{"compound": "tetragonal GaCd2LiO4", "space_group": "I-42m", "method": "TASK", "me* [m0]": 0.32}
{"compound": "SrAlInSnO6", "space_group": "R3", "system": "+2% biaxial strain in the (11-20) plane, other dimensions held", "method": "PET-OMat-S (machine-learned potential)", "strain energy Es [meV atom⁻¹]": 7.530, "mean in-plane normal stress in the tension-positive convention [GPa]": 3.880}
{"compound": "tetragonal NiFe2Cr", "space_group": "P4/mmm", "system": "external pressure of 2.5 GPa", "method": "DFT-r2SCAN", "remark": "doubtful", "lowest optical phonon frequency at Γ (imaginary shown as negative) [cm⁻¹]": 195.8}
{"compound": "rhombohedral Ga2Y2ScN5", "space_group": "R3m", "method": "DFT-r2SCAN", "remark": "doubtful", "hole effective mass mh* harmonically averaged over directions [m0]": 4.921}
{"compound": "orthorhombic barium metatantalate (BaTa2O6)", "space_group": "Pbam", "method": "LAK", "hole effective mass mh* harmonically averaged over directions [m0]": 1.852}
{"compound": "tetragonal GaTi", "space_group": "P4/mmm", "method": "OFR2", "remark": "doubtful", "N(E) within ~0.2 eV of EF [states/eV per atom]": 0.803}
{"compound": "Hf2TiN2", "space_group": "R-3m", "method": "DFT-r2SCAN", "density [g/cc]": 11.08, "average distance from each atom to its closest neighbor [angstrom]": 2.199, "unit cell dimension a [angstrom]": 3.149, "unit-cell edge length c [angstrom]": 22.66, "Ti-site bond length averaged over the 6 nearest neighbours [angstrom]": 2.177}
{"compound": "orthorhombic Ca3SeC3", "space_group": "Cmmm", "system": "uniaxial [010] strain of +0.5%", "method": "DFT-HSE06", "unit cell dimension a [angstrom]": 5.549, "b-axis lattice constant [angstrom]": 10.90, "unit-cell edge length c [angstrom]": 4.896, "density [g/cc]": 2.638, "average distance from each atom to its closest neighbor [angstrom]": 2.000, "shortest center-to-vertex distance in the Se coordination polyhedron [angstrom]": 2.775}